Simulation summary

Formula & Symmetry & Case & Theory & Remark & Surface energy [J m-2] & measured \\
\hline
Ti2SiGe & C2/m & (100) surface, 4.4 Å film & LDA & doubtful: it includes the strain energy of another functional's geometry & 1.23 & - \\
LaCo2Ge & R-3m & (11-20) surface, 8.1 Å film & r²SCAN & - & 1.43 & - \\
PdPtTe2 & R3m & (11-20) surface, 4.0 Å film & PET-MAD-S 1.6 (machine-learned potential) & - & 0.57 & - \\
Ta2AsP & Imm2 & (010) surface, 5.0 Å film & PET-OMat-S (machine-learned potential) & - & 2.47 & - \\
LaSO & Cmce & (110) surface, 5.4 Å film & PBE+D3(BJ) & doubtful: it includes the strain energy of another functional's geometry & 1.08 & - \\
rhombohedral CaMgS2 (10-10) & R-3m & d_slab = 6.7 Å & PBE & - & 0.88 & - \\
SnPtTe4 & Imma & (110) surface, 5.7 Å film & PBEsol & - & 0.29 & - \\
rhombohedral zirconium carbide (ZrC) & R3m & (11-20)-oriented surface, d_slab = 9.9 Å & PET-MAD-S 1.6 (machine-learned potential) & - & 2.42 & ZrC (Fm-3m): mean surface energy 0.9 J/m² \\
trigonal LaBiS3 (11-20) & P3m1 & d_slab = 4.6 Å & MACE-MPA-0 (machine-learned potential) & - & 0.27 & - \\
beta-germanium nitride (0001) & P6_3/m & d_slab = 6.2 Å & PBE & - & 1.85 & - \\
monoclinic ordered W0.5Mo0.5Si2 (100) & C2/m & d_slab = 15.6 Å & PBE & doubtful: it includes the strain energy of another functional's geometry & 2.43 & - \\
monoclinic Sr2LaTaAs4 (100) & C2/m & d_slab = 21.4 Å & vdW-DF2 & doubtful: it includes the strain energy of another functional's geometry & 1.21 & - \\
tetragonal ordered Hf0.5Zr0.5N (110) & P4/mmm & d_slab = 4.5 Å & MACE-MPA-0 (machine-learned potential) & - & 1.35 & - \\
tetragonal PbSnTe2 (110) & P4/mmm & d_slab = 9.5 Å & LAK & doubtful: it includes the strain energy of another functional's geometry & 0.21 & - \\
PtNiSi2 & Pmc21 & (010) surface, 17.6 Å film & r²SCAN+SOC & doubtful: it includes the strain energy of another functional's geometry & 2.22 & - \\
MgCdZnO3 & P21/m & (100) surface, 11.0 Å film & BLYP & doubtful: it includes the strain energy of another functional's geometry & 1.56 & - \\
tetragonal hafnia (100) & - & d_slab = 7.2 Å & PBE & - & 0.91 & - \\
orthorhombic iron diselenide (100) & - & d_slab = 11.8 Å & PBEsol & - & 1.78 & - \\
alpha-aluminum (111) & - & d_slab = 4.7 Å & PBE & - & 0.82 & Al (Fm-3m): mean surface energy 1.08 J/m² (at the melting point) \\
trigonal Te & P3121 & (10-11) surface, 9.5 Å film & PBEsol & - & 0.29 & - \\
Cd2Hg2S3Se & P3m1 & (11-20) surface, 8.5 Å film & CHGNet 0.3.0 (machine-learned potential) & - & 0.12 & - \\
tetragonal lithium magnesium nitride (LiMgN) & P4_2/mmc & (101)-oriented surface, d_slab = 11.5 Å & PET-OMat-S+D3(BJ) (machine-learned potential) & - & 1.16 & - \\
rhombohedral ordered HgSe0.4Te0.6 (11-20) & R3m & d_slab = 6.8 Å & PBEsol & - & 0.19 & - \\
IrO2 & Pa-3 & (110) surface, 3.4 Å film & PBE & doubtful: it includes the strain energy of another functional's geometry & 1.80 & - \\
rock-salt vanadium carbide (001) & Fm-3m & d_slab = 22.6 Å & PBEsol & - & 1.47 & VC (Fm-3m): mean surface energy 1.35 J/m² \\
lithium-intercalated graphite (LiC6) & - & (10-10)-oriented surface, d_slab = 14.9 Å & PBEsol & - & 4.07 & - \\
face-centered cubic cobalt (111) & - & d_slab = 18.3 Å & PBEsol & doubtful: it includes the strain energy of another functional's geometry & 2.46 & Co (Fm-3m): mean surface energy 1.95 J/m² (solid at melting point) \\
TiCoSi & Pnma & (001) surface, 3.4 Å film & rev-vdW-DF2 & doubtful: it includes the strain energy of another functional's geometry & 2.69 & - \\
trigonal CdNiO2 (11-20) & P3m1 & d_slab = 9.8 Å & PBE & doubtful: it includes the strain energy of another functional's geometry & 0.52 & - \\
trigonal silicon dicarbide (SiC2) & P-3m1 & (11-20)-oriented surface, d_slab = 4.4 Å & Tersoff (force field) & - & 1.70 & - \\
orthorhombic HfPtSi (001) & Pnma & d_slab = 18.7 Å & r²SCAN+D3(BJ)-ATM & doubtful: it includes the strain energy of another functional's geometry & 2.75 & - \\
tetragonal Ta2Ga3 (100) & P4/m & d_slab = 22.1 Å & PBEsol & - & 1.74 & - \\